{"formula": "near-interfacial arsenic vacancy in the Al2O3/In0.5Ga0.5As(110) system", "case": "0.6 Å into the In0.5Ga0.5As from interface 1, the upper (110) face of In0.5Ga0.5As against Al2O3, at a site bonded to 1 Al + 2 Ga + 1 In", "xc": "HISS", "remark": "one site in one model; a metastable level in HSE06; includes a wider rearrangement of the stack; not converged with the cell's size; the same calculation in HSE06 missed its lab check", "ε(0/-1) − E_VBM, In0.5Ga0.5As [eV]": 0.30}